Relaxed structures from a DFT study of interstitial H near the interface of HfO2/SiO2 on Si(001)

They can include metastable forms and reference structures, such as a clean host or a free molecule. Learned potentials proposed many of the starting structures, and made any amorphous part.

A periodic cell (H5Hf33O130Si122, net moment 1 μB), relaxed in r2SCAN:
290
Lattice="10.8885 0 0 0 10.8885 0 1.0762 -0.3654 37.9438" pbc="T T T"
O 2.846 2.722 0.176
Si 4.029 3.843 0.241
O 8.313 8.105 0.245
Si 9.463 9.251 0.244
Si 1.985 7.009 0.326
Si 1.581 1.718 0.376
Si 4.094 9.36 0.354
Si 7.523 1.789 0.517
Si 7.195 6.952 0.469
Si 9.191 3.575 0.572
Si 0.244 8.124 1.539
Si 2.826 0.029 1.577
Si 5.678 2.764 1.626
Si 8.481 0.013 1.702
Si 3.024 5.446 1.705
Si 5.621 8.185 1.717
Si 0.096 2.748 1.838
Si 8.309 5.365 1.785
Si 4.269 1.359 2.938
Si 1.56 4.139 3.045
Si 9.781 6.777 2.979
Si 1.531 9.518 2.974
Si 7.027 9.559 3.016
Si 6.923 4.085 3.137
Si 4.335 6.795 3.102
Si 9.777 1.285 3.178
Si 5.626 0.016 4.367
Si 2.929 2.719 4.36
Si 8.345 2.696 4.436
Si 0.211 5.471 4.429
Si 2.909 8.179 4.377
Si 8.398 8.153 4.356
Si 5.638 5.453 4.515
Si 0.255 10.822 4.478
Si 4.284 9.533 5.748
Si 6.976 1.348 5.769
Si 1.603 1.358 5.772
Si 4.248 4.067 5.783
Si 9.731 4.079 5.765
Si 1.564 6.83 5.767
Si 7.051 6.822 5.787
Si 9.731 9.485 5.778
Si 8.359 -0.017 7.109
Si 0.212 2.714 7.128
Si 5.632 2.718 7.133
Si 2.907 5.457 7.128
Si 5.659 8.179 7.131
Si 2.948 0.006 7.154
Si 8.388 5.439 7.158
Si 11.089 8.146 7.157
Si 9.712 1.349 8.469
Si 4.309 1.369 8.517
Si 1.558 4.103 8.487
Si 6.995 4.071 8.491
Si 4.291 6.797 8.484
Si 9.738 6.797 8.531
Si 1.566 9.516 8.49
Si 7.024 9.533 8.498
Si 11.053 -0.033 9.831
Si 2.95 2.773 9.841
Si 5.69 0.015 9.869
Si 8.343 2.696 9.854
Si 5.645 5.435 9.864
Si 11.093 5.432 9.886
Si 2.947 8.169 9.856
Si 8.363 8.165 9.882
Si 1.558 1.368 11.075
Si 9.678 4.074 11.197
Si 1.581 6.811 11.216
Si 6.985 6.804 11.227
Si 4.35 9.525 11.197
Si 7.022 1.349 11.288
Si 4.314 4.095 11.275
Si 9.702 9.526 11.268
Si 2.963 0.076 12.413
Si 11.056 2.645 12.443
Si 8.334 5.447 12.591
Si 2.96 5.508 12.611
Si 5.676 8.174 12.64
Si 11.107 8.162 12.586
Si 8.325 -0.049 12.703
Si 5.675 2.72 12.668
Si 1.524 4.035 13.714
Si 1.664 9.596 13.753
Si 4.275 1.305 13.942
Si 9.78 1.313 13.934
Si 9.731 6.805 13.94
Si 7.006 4.109 14.046
Si 4.246 6.915 14.054
Si 6.998 9.473 14.163
Si 2.618 2.518 15.082
Si 10.938 5.175 15.089
Si 0.552 0.173 15.18
Si 8.723 2.95 15.213
Si 3.272 8.77 15.241
Si 5.838 5.761 15.331
Si 5.093 10.397 15.255
Si 8.243 7.839 15.477
O 1.561 1.385 15.603
O 9.843 4.071 15.67
O 7.058 6.757 15.756
H 0.847 5.803 16.163
O 3.041 3.342 16.408
O 8.182 2.168 16.533
O 11.196 10.236 16.57
H 5.376 -0.057 16.652
O 5.085 5.43 16.729
O 2.485 8.652 16.697
O 8.914 8.1 16.949
Si 1.28 9.362 17.563
O 6.478 3.579 17.832
Si 7.847 2.729 18.027
Si 2.581 3.387 17.97
O 10.022 5.915 17.97
O 1.059 3.989 18.073
Si 5.311 4.66 18.134
Si 9.78 7.502 18.209
O 11.223 8.237 18.226
O 9.22 3.48 18.492
O 2.67 1.895 18.551
O 3.825 4.21 18.636
Si 10.493 4.507 18.662
O 1.96 10.272 18.702
O 7.395 1.54 18.99
O 5.956 5.58 19.289
Si 2.067 0.776 19.544
O 8.994 7.752 19.621
O 0.566 1.302 19.888
O 6.658 10.092 19.988
O 10.721 4.776 20.218
Si 7.52 0.566 20.271
O 9.125 0.301 20.401
Si 6.398 5.216 20.816
O 2.94 0.604 20.877
Si 10.38 1.065 21.054
O 7.839 4.546 21.059
Si 9.199 8.022 21.221
Hf 5.991 8.834 21.346
O 5.287 4.188 21.432
O 6.404 6.696 21.494
O 10.383 8.98 21.541
O 3.249 5.781 21.649
O 7.085 1.222 21.666
Hf 9.718 4.494 21.848
O 4.133 8.251 21.797
O 10.028 2.452 21.886
O 9.322 6.611 22.066
O 1.545 7.719 22.136
O 7.873 8.611 22.056
O 2.864 3.162 22.161
Si 3.889 4.395 22.191
O 11.019 0.304 22.332
Si 3.015 7.218 22.344
O 5.367 10.319 22.59
Hf 3.163 1.061 22.804
O 11.299 4.841 23.137
Hf 0.689 9.257 23.113
Hf 7.594 6.685 23.34
O 2.579 9.976 23.276
Hf 6.58 0.875 23.563
O 4.91 1.995 23.591
O 1.59 1.835 23.721
O 3.839 4.642 23.841
O 6.477 5.054 23.797
O 8.866 4.896 23.936
Hf 10.435 1.567 23.969
O 8.41 2.015 24
O 3.359 7.257 24.018
O 5.88 7.669 24.001
Hf 4.425 9.24 24.149
Hf 1.849 3.853 24.176
O 11.464 7.853 24.645
Hf 10.434 6.056 24.744
O 10.635 10.624 24.717
O 8.741 7.483 24.79
O 6.219 10.175 24.905
O 3.716 0.36 25.042
Hf 7.495 3.64 25.003
Hf 5.045 5.963 24.968
O 11.008 3.108 25.25
O 6.585 1.704 25.549
O 1.392 5.51 25.455
Hf 4.547 2.229 25.735
O 2.722 3.038 25.892
O 5.584 4.045 25.899
Hf 2.158 7.347 26.005
O 3.718 8.803 26.035
O 6.704 6.298 26.3
O 3.768 6.062 26.487
O 8.601 9.794 26.518
O 9.804 6.022 26.612
Hf 6.811 -0.241 26.782
O 1.459 0.806 26.831
Hf 8.3 7.612 26.797
Hf 10.517 10.457 26.78
O 7.995 3.79 26.887
O 1.276 9.148 26.854
Hf 3.012 10.498 26.92
O 9.92 1.491 26.999
Hf 0.945 2.745 27.172
O 4.691 0.902 27.341
O 6.509 8.818 27.565
Hf 6.508 4.945 27.885
O 1.949 6.935 28.048
O 9.963 7.964 28.032
O 7.272 1.158 28.179
O 10.385 3.946 28.197
O 2.248 3.826 28.313
Hf 8.873 2.526 28.357
O 4.912 3.678 28.419
Hf 3.381 5.505 28.48
O 8.025 6.19 28.536
Hf 9.961 5.882 28.771
O 5.232 6.41 28.841
O 10.612 10.374 28.836
O 2.78 9.732 28.866
Hf 0.826 8.545 28.966
Hf 5.597 1.893 29.198
O 0.922 1.911 29.304
O 7.301 3.501 29.39
Hf 5.79 8.347 29.425
O 5.427 10.504 29.625
O 3.728 1.529 29.887
O 11.107 6.958 30.103
Hf 2.355 3.006 30.211
O 9.27 1.908 30.251
O 7.439 8.214 30.341
O 2.916 5.162 30.359
Hf 3.628 10.377 30.525
Hf 10.901 0.533 30.561
O 9.541 4.702 30.749
O 0.881 9.424 30.842
O 4.479 8.53 30.952
O 5.87 2.478 31.224
Hf 7.939 3.256 31.381
O 1.885 0.98 31.572
O 1.073 3.761 31.633
Si 7.789 8.41 31.913
O 3.543 3.452 32.028
Si 10.598 4.561 31.961
O 7.055 4.905 32.082
Hf 11.261 7.92 32.144
O 9.247 7.856 32.182
O 7.559 9.971 32.245
O 9.942 0.178 32.293
O 2.395 7.298 32.29
Hf 2.573 5.318 32.437
Si 4.816 2.594 32.471
O 7.835 1.734 32.64
O 11.24 5.868 32.636
O 3.012 9.852 32.571
O 6.598 7.575 32.718
O 4.197 1.122 32.814
Si 8.45 0.27 32.898
Si 2.677 0.492 32.937
O 4.745 6.017 32.986
O 9.784 3.626 33.064
Si 6.389 5.96 33.074
Hf 4.196 8.117 33.108
O 5.431 3.275 33.827
O 11.193 8.749 33.959
H 5.108 9.473 34.01
O 1.893 0.795 34.289
O 2.395 5.144 34.411
O 8.294 0.07 34.526
O 7.186 5.819 34.504
Si 9.984 3.453 34.71
O 3.361 7.57 34.859
O 11.497 2.892 35.099
O 8.795 2.522 35.266
Si 5.11 2.77 35.342
O 9.637 4.915 35.304
O 9.234 7.475 35.27
Si 1.944 1.957 35.411
O 3.487 2.511 35.352
Si 2.39 6.404 35.412
Si 10.744 8.123 35.351
Si 7.823 1.24 35.52
O 6.214 1.573 35.543
Si 8.477 6.056 35.452
O 11.776 6.944 35.754
O 5.419 3.79 36.601
O 10.799 9.206 36.615
O 1.845 1.264 36.892
O 2.807 5.827 36.905
O 8.171 0.765 37.034
O 7.855 5.981 36.97
H 5.816 9.558 37.088
H 10.78 3.661 37.21
O 4.087 7.846 37.878

A periodic cell (H5Hf33O130Si122, net moment 1 μB), relaxed in r2SCAN:
290
Lattice="10.8885 0 0 0 10.8885 0 1.0762 -0.3654 37.9438" pbc="T T T"
O 2.857 2.759 0.146
O 8.312 8.129 0.175
Si 9.451 9.29 0.244
Si 4.032 3.889 0.296
Si 1.584 1.78 0.435
Si 1.986 7.067 0.375
Si 4.089 9.403 0.409
Si 7.498 1.811 0.527
Si 7.178 7.007 0.488
Si 9.171 3.597 0.594
Si 0.23 8.171 1.534
Si 2.813 0.072 1.602
Si 5.673 2.794 1.639
Si 8.473 0.042 1.692
Si 3.017 5.487 1.723
Si 5.621 8.225 1.746
Si 8.29 5.405 1.776
Si 0.087 2.796 1.867
Si 4.267 1.392 2.964
Si 9.773 6.809 2.983
Si 1.522 9.549 2.992
Si 7.031 9.597 3.041
Si 6.924 4.116 3.148
Si 1.555 4.181 3.078
Si 4.336 6.824 3.128
Si 9.771 1.308 3.186
Si 5.625 0.045 4.379
Si 8.343 2.72 4.436
Si 2.926 2.751 4.37
Si 0.204 5.511 4.438
Si 2.905 8.207 4.384
Si 8.398 8.181 4.36
Si 0.248 -0.038 4.486
Si 5.64 5.477 4.526
Si 1.605 1.381 5.782
Si 6.978 1.375 5.78
Si 4.25 4.089 5.798
Si 9.732 4.101 5.771
Si 7.056 6.845 5.797
Si 1.564 6.859 5.781
Si 9.732 9.506 5.792
Si 4.284 9.554 5.76
Si 8.359 0.003 7.11
Si 0.214 2.736 7.128
Si 5.636 2.738 7.139
Si 2.908 5.479 7.131
Si 5.661 8.197 7.133
Si 2.95 0.026 7.157
Si 8.392 5.457 7.16
Si 0.204 8.168 7.165
Si 4.317 1.382 8.525
Si 9.72 1.362 8.473
Si 1.565 4.117 8.492
Si 7.003 4.086 8.499
Si 4.297 6.811 8.489
Si 9.747 6.809 8.538
Si 1.574 9.532 8.5
Si 7.03 9.549 8.504
Si 11.06 -0.02 9.831
Si 2.959 2.785 9.839
Si 5.696 0.023 9.872
Si 8.353 2.706 9.851
Si 5.651 5.448 9.862
Si 11.102 5.442 9.888
Si 2.955 8.179 9.858
Si 8.371 8.177 9.88
Si 1.571 1.375 11.076
Si 9.694 4.075 11.2
Si 1.593 6.817 11.222
Si 6.996 6.813 11.227
Si 4.36 9.528 11.205
Si 7.036 1.354 11.289
Si 4.324 4.103 11.276
Si 9.714 9.532 11.27
Si 2.97 0.074 12.41
Si 11.075 2.647 12.441
Si 2.974 5.511 12.613
Si 8.346 5.451 12.576
Si 5.69 8.174 12.643
Si 11.119 8.168 12.585
Si 8.34 -0.046 12.702
Si 5.685 2.723 12.659
Si 1.548 4.028 13.72
Si 1.68 9.593 13.765
Si 4.293 1.297 13.931
Si 9.806 1.306 13.934
Si 9.746 6.798 13.932
Si 7.025 4.109 14.034
Si 4.267 6.906 14.063
Si 7.019 9.471 14.166
Si 2.644 2.499 15.073
Si 10.953 5.168 15.078
Si 0.573 0.165 15.193
Si 8.745 2.951 15.183
Si 3.299 8.764 15.238
Si 5.112 10.393 15.249
Si 5.863 5.747 15.328
Si 8.26 7.824 15.465
O 1.579 1.381 15.615
O 9.858 4.067 15.679
O 7.069 6.754 15.775
H 0.86 5.8 16.154
O 3.094 3.293 16.417
O 8.191 2.156 16.499
H 5.383 -0.053 16.648
O 11.233 10.242 16.604
O 5.132 5.382 16.738
O 2.522 8.648 16.708
O 8.95 8.062 16.944
Si 1.316 9.345 17.573
O 6.48 3.497 17.884
Si 7.87 2.671 18
Si 2.613 3.329 17.965
O 10.07 5.864 17.965
O 1.082 3.915 18.059
Si 5.326 4.601 18.132
Si 9.826 7.454 18.18
O 11.259 8.205 18.224
O 9.231 3.431 18.493
O 2.71 1.847 18.576
O 3.839 4.173 18.647
Si 10.521 4.443 18.631
O 1.995 10.221 18.75
O 7.461 1.444 18.942
O 5.973 5.51 19.308
Si 2.135 0.727 19.582
O 9.036 7.661 19.608
O 6.732 9.988 19.933
O 0.643 1.251 19.971
Si 7.606 0.457 20.201
O 10.754 4.691 20.2
O 9.21 0.182 20.318
Si 6.422 5.127 20.817
O 3.006 0.57 20.92
Si 10.402 0.965 21.06
O 7.871 4.491 21.103
Si 9.279 7.924 21.194
Hf 6.065 8.745 21.29
O 5.34 4.091 21.471
O 6.421 6.606 21.509
O 10.482 8.863 21.501
O 7.218 1.103 21.618
O 3.34 5.685 21.733
Hf 9.774 4.387 21.821
O 10.022 2.348 21.89
O 4.2 8.186 21.883
O 7.939 8.508 22.018
O 9.406 6.524 22.073
O 2.873 3.112 22.194
O 1.611 7.619 22.171
Si 3.958 4.286 22.258
O 10.933 0.179 22.381
Si 3.083 7.126 22.383
O 5.487 10.211 22.536
Hf 3.204 1.061 22.863
O 11.34 4.715 23.136
Hf 0.75 9.181 23.095
Hf 7.644 6.588 23.291
O 2.616 9.922 23.283
O 5.061 1.949 23.432
Hf 6.658 0.803 23.494
O 1.52 1.736 23.709
O 3.946 4.48 23.936
O 8.901 4.818 23.938
O 6.512 5.004 23.869
Hf 10.418 1.468 23.985
O 8.421 1.962 24.015
O 3.418 7.145 24.049
O 5.946 7.597 24.009
Hf 4.493 9.163 24.072
Hf 1.897 3.693 24.222
Hf 10.529 5.971 24.648
O 11.5 7.811 24.648
O 8.811 7.403 24.733
O 10.575 10.544 24.815
O 6.246 10.135 24.874
O 3.772 0.382 25.004
Hf 7.527 3.58 25.007
Hf 5.079 5.952 24.999
O 10.984 3.005 25.306
O 1.444 5.463 25.424
O 6.553 1.699 25.519
Hf 4.488 2.332 25.502
O 3.66 8.8 25.927
O 2.654 3.009 26.039
O 5.644 4.094 26.021
Hf 2.174 7.323 25.997
O 6.688 6.442 26.395
O 3.798 6.066 26.532
O 9.89 5.976 26.566
Hf 6.739 -0.135 26.732
Hf 8.459 7.487 26.709
O 8.476 9.653 26.707
Hf 10.474 10.336 26.84
O 1.45 0.721 26.929
O 8.018 3.806 26.895
O 1.317 9.127 26.906
Hf 3.12 10.533 26.86
O 9.872 1.373 27.108
Hf 0.926 2.663 27.189
O 4.648 1.049 27.358
O 5.781 9.322 27.652
Hf 6.518 4.978 27.879
O 10.097 7.952 27.965
O 1.921 6.867 28.051
O 7.181 1.201 28.241
O 10.371 3.901 28.225
Hf 8.826 2.521 28.354
O 2.158 3.826 28.39
O 4.852 3.819 28.517
Hf 3.374 5.439 28.477
O 8.128 6.174 28.505
Hf 10.052 5.863 28.733
O 3.018 9.655 28.828
O 5.207 6.442 28.864
Hf 0.947 8.524 28.946
O 10.628 10.297 28.953
Hf 5.498 1.995 29.157
Hf 5.472 8.368 29.335
O 0.898 1.883 29.402
O 7.261 3.544 29.387
O 3.622 1.532 29.884
O 5.435 -0.114 30.114
O 11.117 7.015 30.121
Hf 2.306 3.031 30.248
O 7.195 8.354 30.192
O 9.24 1.923 30.265
O 2.893 5.197 30.393
Hf 10.827 0.557 30.577
Hf 3.333 10.438 30.614
O 9.521 4.739 30.736
H 6.1 -0.245 30.819
O 1.192 9.45 30.852
O 4.326 8.635 30.974
O 5.79 2.615 31.239
Hf 7.878 3.33 31.36
O 1.893 0.949 31.69
O 1.016 3.803 31.684
Si 7.661 8.51 31.735
O 9.168 8.049 31.94
Si 10.53 4.609 31.981
O 3.456 3.464 32.096
O 7.058 5.012 32.06
Hf 11.166 7.974 32.089
O 7.388 10.075 32.127
O 9.84 0.108 32.279
O 2.366 7.306 32.296
Hf 2.476 5.276 32.449
Si 4.796 2.695 32.531
O 7.782 1.781 32.587
O 11.172 5.941 32.627
O 6.555 7.679 32.662
O 3.148 9.937 32.813
Si 8.347 0.307 32.868
O 4.22 1.22 32.941
O 4.724 6.075 32.939
Hf 4.007 8.048 33.019
Si 2.711 0.584 33.083
O 9.723 3.688 33.08
Si 6.374 6.053 33.053
O 5.408 3.409 33.864
O 11.127 8.764 33.904
O 1.866 0.874 34.384
O 2.42 5.263 34.411
O 8.132 0.089 34.479
O 7.136 5.938 34.489
Si 9.933 3.501 34.736
O 3.37 7.681 34.864
O 11.469 2.988 35.093
O 8.767 2.511 35.215
O 9.209 7.518 35.217
O 9.549 4.953 35.316
Si 10.708 8.179 35.343
O 3.447 2.637 35.356
Si 5.079 2.877 35.387
Si 7.757 1.271 35.527
O 6.153 1.636 35.517
Si 1.913 2.067 35.489
Si 8.42 6.126 35.475
Si 2.397 6.498 35.452
O 11.769 7.015 35.704
O 5.423 3.865 36.638
O 10.775 9.256 36.588
O 1.82 1.364 36.943
O 2.807 5.916 36.913
O 8.13 0.799 37.019
O 7.79 6.07 36.969
H 5.816 9.603 37.14
H 10.747 3.664 37.218
O 4.092 7.892 37.877

A periodic cell (H5Hf33O130Si122, net moment 1 μB), relaxed in r2SCAN:
290
Lattice="10.8885 0 0 0 10.8885 0 1.0762 -0.3654 37.9438" pbc="T T T"
O 2.863 2.72 0.106
O 8.32 8.101 0.156
Si 4.041 3.843 0.296
Si 9.461 9.259 0.254
Si 1.602 1.729 0.424
Si 2.007 7.051 0.378
Si 4.106 9.382 0.418
Si 7.204 6.966 0.498
Si 7.516 1.808 0.621
Si 9.183 3.577 0.621
Si 0.244 8.148 1.539
Si 2.831 0.047 1.614
Si 8.495 0.009 1.718
Si 5.673 2.785 1.678
Si 3.034 5.461 1.715
Si 5.639 8.192 1.74
Si 8.31 5.388 1.803
Si 0.113 2.763 1.854
Si 4.269 1.374 2.986
Si 9.788 6.797 3
Si 1.531 9.531 2.999
Si 7.04 9.568 3.05
Si 1.568 4.158 3.073
Si 4.347 6.803 3.127
Si 9.794 1.291 3.195
Si 6.929 4.112 3.172
Si 5.635 0.025 4.383
Si 2.931 2.739 4.378
Si 8.354 2.705 4.431
Si 0.22 5.492 4.438
Si 2.915 8.189 4.378
Si 8.409 8.165 4.37
Si 5.646 5.475 4.539
Si 0.265 10.836 4.494
Si 1.612 1.373 5.791
Si 6.988 1.365 5.778
Si 4.255 4.082 5.802
Si 9.737 4.09 5.77
Si 1.574 6.848 5.779
Si 7.063 6.84 5.808
Si 4.288 9.54 5.76
Si 9.74 9.498 5.795
Si 8.367 -0.001 7.106
Si 0.217 2.73 7.126
Si 5.643 2.73 7.13
Si 2.914 5.474 7.128
Si 5.665 8.194 7.133
Si 2.958 0.018 7.154
Si 8.398 5.449 7.156
Si 0.212 8.16 7.157
Si 4.321 1.381 8.518
Si 9.72 1.363 8.47
Si 1.565 4.117 8.486
Si 7.004 4.083 8.492
Si 4.298 6.811 8.488
Si 9.749 6.809 8.531
Si 1.575 9.529 8.495
Si 7.032 9.55 8.499
Si 11.061 -0.019 9.82
Si 8.351 2.709 9.844
Si 2.959 2.786 9.826
Si 2.956 8.182 9.85
Si 5.699 0.028 9.862
Si 5.653 5.448 9.853
Si 11.102 5.445 9.878
Si 8.372 8.18 9.868
Si 1.567 1.382 11.066
Si 9.688 4.087 11.189
Si 1.589 6.824 11.213
Si 6.994 6.819 11.215
Si 4.359 9.538 11.193
Si 7.032 1.361 11.281
Si 4.321 4.106 11.265
Si 9.71 9.539 11.26
Si 2.971 0.089 12.395
Si 11.065 2.657 12.422
Si 5.682 2.732 12.649
Si 2.97 5.517 12.597
Si 8.345 5.466 12.566
Si 5.685 8.184 12.624
Si 11.114 8.178 12.573
Si 8.335 -0.036 12.691
Si 1.532 4.042 13.703
Si 1.673 9.612 13.745
Si 4.284 1.315 13.926
Si 9.791 1.329 13.923
Si 9.737 6.819 13.929
Si 7.019 4.126 14.02
Si 4.257 6.922 14.042
Si 7.006 9.485 14.151
Si 2.627 2.52 15.057
Si 10.943 5.184 15.066
Si 0.564 0.191 15.163
Si 8.734 2.976 15.178
Si 3.283 8.776 15.217
Si 5.097 10.403 15.236
Si 5.856 5.77 15.302
Si 8.243 7.85 15.456
O 1.574 1.396 15.619
O 9.85 4.088 15.686
O 7.064 6.767 15.774
H 0.846 5.81 16.15
O 3.06 3.343 16.397
O 8.174 2.202 16.51
H 5.37 -0.053 16.639
O 11.203 10.255 16.569
O 5.116 5.409 16.714
O 2.493 8.652 16.69
O 8.91 8.107 16.951
Si 1.288 9.365 17.532
Si 2.593 3.391 17.942
O 6.472 3.556 17.915
Si 7.86 2.726 18.003
O 10.031 5.921 17.985
O 1.068 3.98 18.078
Si 5.309 4.658 18.117
Si 9.789 7.513 18.186
O 11.226 8.254 18.233
O 9.222 3.479 18.509
O 2.69 1.905 18.554
O 3.822 4.222 18.635
Si 10.501 4.502 18.633
O 1.968 10.263 18.7
O 7.459 1.504 18.961
O 5.934 5.59 19.293
Si 2.078 0.773 19.509
O 9.011 7.74 19.629
O 0.579 1.302 19.882
O 6.679 10.075 19.973
Si 7.549 0.548 20.241
O 10.722 4.757 20.21
O 9.145 0.256 20.424
Si 6.377 5.195 20.799
O 2.941 0.604 20.865
Si 10.4 1.044 21.037
O 7.824 4.546 21.083
Si 9.198 7.994 21.221
Hf 6 8.805 21.294
O 5.283 4.158 21.438
O 6.367 6.661 21.518
O 7.104 1.211 21.639
O 10.358 8.962 21.599
O 3.256 5.768 21.675
Hf 9.714 4.474 21.808
O 10.029 2.424 21.888
O 4.148 8.245 21.898
O 7.851 8.566 22.045
O 9.326 6.587 22.087
O 2.84 3.161 22.167
Si 3.891 4.372 22.194
O 1.55 7.708 22.156
O 11.055 0.294 22.323
Si 3.014 7.196 22.376
O 5.416 10.274 22.564
Hf 3.147 1.05 22.774
O 11.282 4.825 23.137
Hf 0.696 9.253 23.118
Hf 7.571 6.638 23.324
O 2.59 9.976 23.284
Hf 6.592 0.857 23.519
O 4.914 1.962 23.555
O 1.586 1.827 23.733
O 6.459 5.009 23.838
Hf 10.432 1.557 23.933
O 3.846 4.595 23.858
O 8.409 2.01 24.006
O 8.85 4.879 23.958
O 5.876 7.616 24.049
O 3.34 7.211 24.052
Hf 4.442 9.207 24.118
Hf 1.84 3.841 24.158
Hf 10.426 6.056 24.706
O 11.455 7.856 24.661
O 10.638 10.626 24.73
O 8.717 7.472 24.776
O 6.224 10.154 24.885
Hf 7.5 3.619 25.019
Hf 5.029 5.937 24.99
O 3.726 0.346 25.063
O 10.989 3.086 25.249
O 6.572 1.69 25.537
O 1.369 5.499 25.451
Hf 4.522 2.221 25.676
O 2.698 3.037 25.899
O 5.583 4.034 25.971
Hf 2.146 7.335 26.005
O 3.712 8.776 26.027
O 6.69 6.303 26.332
O 3.746 6.035 26.517
O 8.599 9.798 26.516
O 9.789 6.019 26.591
Hf 6.794 -0.216 26.74
Hf 8.29 7.625 26.764
Hf 10.521 10.432 26.774
O 1.459 0.796 26.867
O 7.987 3.767 26.927
O 1.284 9.144 26.872
Hf 3.035 10.49 26.894
O 9.929 1.471 27.036
Hf 0.94 2.733 27.126
O 4.708 0.947 27.363
O 6.518 8.833 27.568
Hf 6.501 4.955 27.887
O 9.978 7.98 27.997
O 1.919 6.916 28.066
O 7.27 1.162 28.195
O 10.389 3.929 28.209
O 2.238 3.807 28.31
Hf 8.879 2.506 28.359
O 4.899 3.744 28.541
Hf 3.374 5.497 28.497
O 8.032 6.187 28.55
Hf 9.969 5.886 28.698
O 5.212 6.436 28.853
O 2.762 9.737 28.882
O 10.616 10.363 28.875
Hf 0.827 8.534 28.972
Hf 5.57 1.887 29.154
O 0.909 1.886 29.368
O 7.309 3.513 29.431
Hf 5.763 8.36 29.38
O 5.413 10.525 29.68
O 3.72 1.533 29.899
O 11.056 6.95 30.102
Hf 2.353 3.002 30.181
O 9.249 1.884 30.297
O 2.843 5.148 30.378
O 7.376 8.227 30.373
Hf 3.599 10.383 30.524
Hf 10.909 0.514 30.572
O 9.532 4.661 30.761
O 4.408 8.499 30.9
O 0.876 9.374 30.896
O 5.892 2.438 31.303
Hf 7.96 3.322 31.33
O 1.951 0.849 31.599
O 1.053 3.659 31.672
Si 7.729 8.335 31.937
O 3.518 3.421 32.028
Si 10.581 4.477 31.974
O 7.05 4.922 32.075
Hf 11.169 7.848 32.129
O 9.173 7.744 32.186
H 6.862 1.298 32.296
O 2.378 7.222 32.259
O 9.984 0.181 32.377
O 7.577 9.888 32.374
Si 4.802 2.626 32.522
Hf 2.502 5.194 32.465
O 7.75 1.547 32.608
O 11.236 5.79 32.63
O 3.212 9.845 32.712
O 6.497 7.574 32.758
O 4.237 1.139 32.89
O 4.707 5.942 32.938
Si 8.545 0.112 33.03
Si 2.728 0.475 33
O 9.727 3.549 33.05
Hf 4.042 7.959 32.96
Si 6.35 5.927 33.107
O 5.437 3.314 33.853
O 11.131 8.726 33.908
O 1.903 0.778 34.316
O 2.442 5.198 34.422
O 7.162 5.814 34.511
O 8.302 0.039 34.623
Si 9.966 3.425 34.731
O 3.403 7.618 34.807
O 11.49 2.875 35.059
O 8.752 2.492 35.21
O 9.228 7.455 35.225
O 3.475 2.534 35.309
O 9.613 4.902 35.255
Si 5.102 2.783 35.388
Si 2.429 6.454 35.445
Si 10.724 8.134 35.353
O 6.188 1.538 35.481
Si 1.943 1.95 35.453
Si 8.462 6.049 35.481
Si 7.798 1.236 35.611
O 11.801 6.974 35.679
O 5.456 3.778 36.62
O 10.792 9.214 36.588
O 1.857 1.264 36.909
O 2.844 5.898 36.907
O 7.854 5.976 36.977
O 8.133 0.811 37.103
H 5.829 9.59 37.148
H 10.707 3.612 37.212
O 4.104 7.881 37.866
